DFT results

MnRh2Sn (space group I4/mmm) / rev-vdW-DF2 / formation energy per atom -0.40 eV/atom
RhCuAl2 (space group P4/mmm) / HSE06 / formation energy per atom -0.77 eV/atom